As measured, SiO2 (amorphous) has an electron mass of 0.5 m_e (film, tunnelling effective mass, thermally grown thin oxide, Fowler-Nordheim tunnelling). With r2SCAN, we obtain for β-quartz SiO<sub>2</sub> (biaxial ε<sub>∥</sub> = +1.2%, (10-10) plane) a conduction-band effective mass of 0.52 m_e.

Calculations on Li2HfMoO6 (R-3) with PBEsol+U yield a computed band-gap energy of 2.01 eV.